Calculated properties

formula & case & functional & remark & energy relative to the separated atoms at R = 1.1 Å [eV] & energy relative to the separated atoms at R = 1.2 Å [eV] & energy relative to the separated atoms at R = 1.3 Å [eV] & energy relative to the separated atoms at R = 1.4 Å [eV] & energy relative to the separated atoms at R = 1.5 Å [eV] & energy relative to the separated atoms at R = 1.6 Å [eV] \\
\hline
neutral P atom interacting with a neutral Y atom in vacuum & lowest potential curve found, separated-atom asymptote set to zero & scalar-relativistic PBE0 & not checked against measurements & 76.06 & 49.12 & 31.78 & 20.39 & 12.68 & 7.367 \\